Simulation summary

Compound	Space group	Case	Functional	Result
Li₂CoSe₂	Pmma, no. 51	-	r2SCAN	ρ 3.79 g cm⁻³; E_coh per atom 3.49 eV/atom
Cs₂HfBr₆ (cesium hafnium bromide)	P6₃mc, no. 186	-	r2SCAN+rVV10	cell volume per atom 34 A^3/atom
ThUCu2Ga6	P4mm	-	PBE	magnetization M 0.3 Bohr magnetons per atom
UPtB₄	Cmmm, no. 65	-	r2SCAN	maximum on-site magnetic moment 1.79 μB; Js 0.00 T; Fermi-level spin polarization magnitude 0.0 %; lowest energy among non-FM spin configurations, referenced to FM -13 meV per magnetic atom
YTa4Fe8	P6/mmm	double counting: fixed, kelvin: 600	PBEsol+DMFT at 600 K with a fixed double counting, paramagnetic	DMFT bandgap Eg in the PM phase 0.0 eV; DFT+DMFT mass enhancement factor 2.2; Sommerfeld coefficient γ per formula unit from DMFT 162.6 mJ/(mol K²); max. long-lived local moment mz (DMFT, PM phase) 1.3 μB; highest DMFT-calculated instantaneous local moment along the quantization axis 2.18 μB
EuB₂O₃F₂	Pnma, no. 62	-	r2SCAN+U, with Eu²⁺ and U = 5 eV	bottom of the unoccupied 4f states (r2SCAN+U) 13.4 eV; uppermost filled 4f level position calculated with r2SCAN + Hubbard U 2.4 eV
Y₄Cu₂Co₂O₁₁	P1, no. 1	-	the learned potential PET-OMATPES, at its own relaxed structure and not DFT's	volume after relaxation with a machine learning potential 11.07 A^3/atom; MLFF-predicted E_form after MLFF relaxation -2.456 eV/atom; energy relative to competing phases from a machine-learning potential at its own optimized geometries 104 meV/atom
KCr₂O₄	P2₁/m, no. 11	-	PBE	cell volume per atom 14 A^3/atom